Simulation summary

Q: What does GGA-PBE give for ordered Ga0.5Al0.5Sb (Cm, no. 8)?
A: The cell parameter a is 14.57 angstrom, the length of lattice vector b is 4.396 angstrom, the c is 7.607 angstrom, the calculated density is 4.710 g/cm³, the avg. NN distance rNN is 2.689 angstrom and the angle between the a and c axes of the conventional cell is 100.1 deg.

Q: What does GGA-PBEsol give for ordered Ga0.75Al0.25N (Cm, no. 8)?
A: The cell parameter a is 11.65 angstrom, the length of lattice vector b is 3.165 angstrom, the c is 5.478 angstrom, the calculated density is 5.441 g/cm³, the avg. NN distance rNN is 1.920 angstrom and the angle between the a and c axes of the conventional cell is 118.0 deg.

Task: estimate the GGA-PBEsol result for HfTiO4 (Pmn21) (-3.6% biaxial strain in the (010) plane).
Answer: cell parameter a 3.743 angstrom, length of lattice vector b 6.385 angstrom, c 8.891 angstrom, calculated density 4.538 g/cm³, avg. NN distance rNN 1.867 angstrom and shortest Ti–X distance (X in the first shell) 1.763 angstrom
Measurements on unstrained HfTiO4 (Pbcn) find a density of 7.21 g/cm³.

Task: estimate the PBE+D3(BJ) result for BiNbSe4 (P2/m, no. 10) (+3% biaxial strain in the (100) plane).
Answer: cell parameter a 5.639 angstrom, length of lattice vector b 3.834 angstrom, c 7.161 angstrom, calculated density 6.632 g/cm³, avg. NN distance rNN 2.658 angstrom and shortest Nb–X distance (X in the first shell) 2.582 angstrom